Calculated properties

| compound | space group | theory | density of states within about 0.4 eV of the Fermi level [states/eV per atom] | highest zone-centre vibration of the computed cell [cm⁻¹] |
|---|---|---|---|---|
| Zr4LiAg | P4/mmm, #123 | GGA-PBEsol | 0.866 | 376.5 |